Computed values

Formula  Symmetry  System  Method  Remark  Highest zone-center phonon [cm⁻¹]
AlBAs2  R3m, rhombohedral  -1% biaxial strain in the (0001) plane  DFT (PBEsol)  without LO-TO splitting  634
CuSiSO2  Pmc2_1, orthorhombic  at 1 GPa  r2SCAN+D3(BJ)  without LO-TO splitting  966
SrCaO2  I41/amd  -  vdW-DF-C09  without LO-TO splitting  363
CsLaO2  R-3m  -  PET-MAD-S 1.6 (machine-learned potential)  without LO-TO splitting  457
Al2Au2SeS3  C2, monoclinic  on the lattice of Ag2Al2SeS3  HISS  without LO-TO splitting  449
BiTeF  P3m1, trigonal  +1.6% uniaxial strain along [11-20]  DFT-LDA  doubtful: it relaxed to a cell whose proportions differ from the given one's by over 8%; without LO-TO splitting  191
Ni2Mo3  C2/m, monoclinic  -  HISS  without LO-TO splitting  281
RbKAu2SeS  Amm2  -0.5% biaxial strain in the (001) plane  DFT (PBEsol)  without LO-TO splitting  329
Zn2MgS2Te  Imm2, orthorhombic  -  DFT (PBEsol)  without LO-TO splitting  343
HgCd3S2Te2  P3m1, trigonal  +1% uniaxial strain along [0001]  Stillinger-Weber (force field)  without LO-TO splitting  348
AgBa2As  R-3m, rhombohedral  -  PET-OMAD-S (machine-learned potential)  without LO-TO splitting  129
Ga3In2P3As2  R3m, rhombohedral  +1.5% biaxial strain in the (11-20) plane, other dimensions held  MACE-MPA-0+D3(BJ) (machine-learned potential)  without LO-TO splitting  349
ZnPb3S2Se2  R3m, rhombohedral  on the lattice of Pb3CdS2Se2  HSE06 hybrid DFT  without LO-TO splitting  235
vulcanite copper monotelluride  -  +1.5% biaxial strain in the (001) plane  HSE06+D3(BJ)  without LO-TO splitting  209
K2AlGaTe4  I-42m  -  DFT (PBEsol)  without LO-TO splitting  310
platinum(II) sulfide  P4_2/mmc, tetragonal  at 6 GPa  DFT (PBEsol)  without LO-TO splitting  500
ZnPd3  Pm-3m, cubic  -1.5% biaxial strain in the (001) plane  DFT (PBEsol)  without LO-TO splitting  236
Sn2CuCo  P-3m1, trigonal  -  DFT (PBEsol)  without LO-TO splitting  249
Ba3Sc3Ge2SbO14  P321  -  DFT (PBEsol)  without LO-TO splitting  790
Mo2BGe  P6_3/mmc, hexagonal  -  PET-OMat-S (machine-learned potential)  without LO-TO splitting  627
cotunnite (lead chloride)  -  at 4 GPa  r2SCAN meta-GGA  without LO-TO splitting  242
orthorhombic bismuth sulfide  -  -2.4% uniaxial strain along [001]  PET-OMat-S+D3(BJ) (machine-learned potential)  without LO-TO splitting  296
Zn2Au2La  I4/mmm, tetragonal  +1.5% uniaxial strain along [001], other dimensions held  r2SCAN meta-GGA  without LO-TO splitting  156
indium(I) selenide  P-3m1, trigonal  -  r2SCAN meta-GGA  without LO-TO splitting  124
Ni5Ag  Pmmm, orthorhombic  -  MACE-MPA-0 (machine-learned potential)  without LO-TO splitting  253
Al4NP3  Amm2, orthorhombic  at 12 GPa  r2SCAN meta-GGA  without LO-TO splitting  645
AgSrSCl  P4/nmm, tetragonal  -2.4% uniaxial strain along [001]  DFT (PBEsol)  without LO-TO splitting  265
MnFe2Co3  P4/mmm  -  MEAM (force field)  without LO-TO splitting  288
GaHgBr4  P-1, triclinic  on the lattice of HgGaCl4  rVV10  without LO-TO splitting  285
Ga5InTe3Se3  Cm, monoclinic  -2% uniaxial strain along [010]  r2SCAN+D3(BJ)  without LO-TO splitting  295
W5Nb3  Im-3m, cubic  -  PET-OMAD-S (machine-learned potential)  without LO-TO splitting  252
Mn8Pd  I4/mmm, tetragonal  -  DFT (PBEsol)  without LO-TO splitting  325